Computed values

According to PBE, orthorhombic NbHfO4 in Pmmn, orthorhombic (+1.5% (001) biaxial strain, out-of-plane dimension fixed) has a mean distance to the nearest neighbour of 2.062 Å, a shortest distance from O to its first shell of neighbours of 2.050 Å and a longest distance from O to its first shell of neighbours of 2.077 Å.

At the Stillinger-Weber (force field) level, trigonal CdHgZnTe<sub>3</sub> in #156 ((0001) biaxial strain, ε = -2.4%) shows a volume of 31.0 Å³/atom.

According to PET-OMat-S (machine-learned potential), rhombohedral InScN<sub>2</sub> in #160 has a formation energy of -0.81 eV/atom.

At the PBEsol level, tetragonal Ru<sub>2</sub>HgSi in #123 (ε_[110] = -2.4%, uniaxial) shows a theoretical band gap of 0.00 eV.

At the LDA level, trigonal Ag<sub>6</sub>TeSe<sub>5</sub> in #156 ([0001] axis strained by +1.5%, remaining dimensions unchanged) shows a density of states within about 0.4 eV of the Fermi level of 0.339 states/eV per atom.

At the HSE06@PBE level, cubic CaMgRb<sub>2</sub>F<sub>6</sub> in #225 ([001] axis strained by +1%, remaining dimensions unchanged) shows a theoretical band gap of 8.85 eV.

At the PBE0 level, Sr2ScBiO6 in C2/c shows a theoretical smallest direct gap of 4.303 eV.

At the PBEsol level, orthorhombic HfTi<sub>3</sub>CN in #38 (ε_[100] = -1%, uniaxial) shows a longest distance from C to its first shell of neighbours of 2.230 Å and a mean transverse strain of 0.227 %.

According to EAM (force field), γ-TiAl in P4/mmm has an energy relative to the CuPt type structure of -99.37 meV/atom.

At the r2SCAN level, trigonal GaAl<sub>2</sub> in #164 (ε_[0001] = -1.5%, uniaxial) (remark: doubtful) shows an energy relative to the unstrained cell of 1.621 meV/atom.

Experimentally, HfSiO4 (hafnon (zircon structure), I41/amd) has a formation enthalpy of -2050.6 kJ/mol (298 K, drop solution calorimetry). According to PBE, cubic HfSiO<sub>4</sub> in #216 has a formation energy of -3.03 eV/atom.

At the PBE level, orthorhombic Sc<sub>2</sub>InGaN<sub>4</sub> in #25 ((001) biaxial strain, ε = -0.5%) shows a theoretical band gap of 1.52 eV.

According to r2SCAN, B2 TiPd in #221 has a density of states within about 0.2 eV of the Fermi level of 1.399 states/eV per atom and a mean Fermi velocity of 3.824 10⁵ m/s.

At the PBEsol level, rhombohedral TiVC<sub>2</sub> in #166 shows a density of 5.468 g/cm³, a mean distance to the nearest neighbour of 2.093 Å, a lattice constant a of 2.974 Å, a lattice constant c of 14.61 Å and a mean distance from the Ti site to its 6 nearest neighbours of 2.130 Å.

According to r2SCAN, tetragonal LuBiAl<sub>2</sub>O<sub>6</sub> in #123 (same cell size and shape as LaBiAl<sub>2</sub>O<sub>6</sub>) has a mean electron effective mass of 0.43 m_e.

At the MS2 level, tetragonal Zr<sub>2</sub>SnSiO<sub>8</sub> in #119 ((001) biaxial strain, ε = +2%) shows a theoretical smallest direct gap of 3.545 eV.

According to PBE, kappa-Fe<sub>3</sub>AlC in #221 (ε_[001] = +1.5%, uniaxial) has a net magnetic moment of 0.58 μB/atom.

At the MACE-MPA-0 (machine-learned potential) level, Cr2AlSbSe6 in R3 shows a shear modulus (Hill average) of 24.02 GPa, a Young's modulus (Hill average) of 60.84 GPa, an elastic constant C11 of 82.43 GPa, an elastic constant C12 of 27.62 GPa, an elastic constant C13 of 24.51 GPa and an elastic constant C33 of 73.71 GPa.

According to LDA, WVS2Te2 in P3m1 (+4.5% biaxial strain in the (0001) plane, other dimensions held) has a density of states at the Fermi level of 0.516 states/eV per atom, a spin polarisation near the Fermi level of -68.94 % and a largest spin moment on one atom of 0.548 μB.

According to B3LYP, monoclinic K<sub>4</sub>ZrCO<sub>6</sub> in #5 (same cell size and shape as K<sub>4</sub>TiCO<sub>6</sub>) has a theoretical smallest direct gap of 5.488 eV.

At the PBEsol level, pyrochlore Lu<sub>2</sub>Ti<sub>2</sub>O<sub>7</sub> shows a formation energy of -3.40 eV/atom.

At the LDA level, a sheet of FeNiO<sub>4</sub> shows a net magnetic moment of 0.33 μB/atom.

At the Tersoff (force field) level, monoclinic GeSi<sub>7</sub> in #6 (ε_[001] = -2.4%, uniaxial) shows a lowest optical phonon at the zone centre (negative if imaginary) of 134.7 cm⁻¹.

According to PBEsol, cubic Sr<sub>2</sub>MgWO<sub>6</sub> in #225 has an energy relative to the P4/mbm structure of -175.1 meV/atom.

According to SevenNet-l3i5 (machine-learned potential), orthorhombic CSi<sub>7</sub> in #25 has a bulk modulus of 94 GPa.

At the PBE level, MgZnGa4O8 in F-43m (-2.4% biaxial strain in the (110) plane) (remark: doubtful) shows a hole mass (harmonic mean over directions) of 2.165 m_e.

At the MACE-MPA-0 (machine-learned potential) level, CdSnO2 in P21/m (remark: doubtful: it includes the strain energy of another functional's geometry) shows a formation energy of -1.23 eV/atom.

According to r2SCAN, a sheet of GeBi<sub>2</sub>Te<sub>4</sub> (-1% equibiaxial in-plane strain) (remark: doubtful) has an electron affinity of 4.42 eV.

According to r2SCAN+rVV10, rhombohedral In<sub>2</sub>S<sub>3</sub> in #166 ((0001) in-plane biaxial strain of +1.5%, no out-of-plane cell relaxation) has a lowest optical phonon at the zone centre (negative if imaginary) of -96.56 cm⁻¹.

Experiment gives InP (F-43m) a static permittivity of 12.6 (cubic). According to LDA, zinc-blende InP (remark: doubtful) has a static dielectric constant of 14.9.

According to PET-MAD-S 1.6 (machine-learned potential), tetragonal Cd<sub>2</sub>SSe in #115 has a volume of 27.0 Å³/atom.

According to PBEsol, rhombohedral PbAl<sub>2</sub>ZrO<sub>6</sub> in #155 (remark: doubtful: it includes the strain energy of another functional's geometry) has a formation energy of -2.71 eV/atom.